According to PBEsol, cubic Cr3Ge [Fm-3m, cubic] (+1% biaxial strain in the (111) plane, other dimensions held) has a mean density of states in a window of roughly ±0.2 eV centred on EF of 0.880 states/eV per atom, an average band velocity magnitude at EF of 2.159 10⁵ m/s, a degree of spin polarisation around EF of -54.71 %, a maximum local spin moment of 1.475 μB, a magnetocrystalline anisotropy energy (MAE, easy axis positive) of 0.001 meV atom⁻¹ and a uniaxial magnetocrystalline anisotropy constant Ku (positive for easy axis) of 0.013 MJ/m³.
At the HSE06 level, monoclinic NiPd2CuSn4 [C2/m, monoclinic] (+2.4% uniaxial strain along [001], other dimensions held) shows a mean density of states in a window of roughly ±0.2 eV centred on EF of 0.338 states/eV per atom, an elastic strain energy of 4.367 meV atom⁻¹ and a stress along the uniaxial loading direction (positive for tension) of 2.938 GPa.
According to r²SCAN-L, monoclinic RuFeP2 [P2_1/m, monoclinic] has a mean density of states in a window of roughly ±0.2 eV centred on EF of 0.358 states/eV per atom, a degree of spin polarisation around EF of -24.45 % and a maximum local spin moment of 0.462 μB.
At the r2SCAN level, tetragonal MgCuSTe [P4/mmm, tetragonal] (at 3 GPa) shows a mean density of states in a window of roughly ±0.2 eV centred on EF of 0.386 states/eV per atom and an average band velocity magnitude at EF of 5.405 10⁵ m/s.
At the AM05 level, tetragonal Sr2LiPd4Sb3 [P-4m2, tetragonal] (remark: doubtful) shows a mean density of states in a window of roughly ±0.2 eV centred on EF of 0.403 states/eV per atom.
At the LDA level, Cr3Si-type V3Pt (at 6 GPa) shows a mean density of states in a window of roughly ±0.2 eV centred on EF of 1.426 states/eV per atom.
At the r2SCAN level, tetragonal PuOs2Ge2 [I4/mmm, tetragonal] shows a mean density of states in a window of roughly ±0.2 eV centred on EF of 0.768 states/eV per atom, a degree of spin polarisation around EF of 22.92 % and a maximum local spin moment of 5.132 μB.
At the HSE06 level, trigonal NbCr3CN3 [P3m1, trigonal] shows a mean density of states in a window of roughly ±0.2 eV centred on EF of 0.223 states/eV per atom.